DFT results

zinc-blende GaSb [F-43m], As on Ga's site / DD-RSH-CAM (remark: an unsure finite-size correction; spin-orbit coupling matters here, and is left out) / transition level above valence band (+1/0) 0.41 eV / transition level below conduction band (+1/0) 0.60 eV
Se-for-S substitution in a freestanding 1T-phase PtS₂ monolayer / dielectric-dependent range-separated hybrid r²SCAN (remark: the defect holds the carrier little better than the perfect sheet does; such values missed their lab check) / transition level above valence band (0/-1) 3.11 eV / transition level below conduction band (0/-1) 0.05 eV / transition level relative to the vacuum level (0/-1) -4.16 eV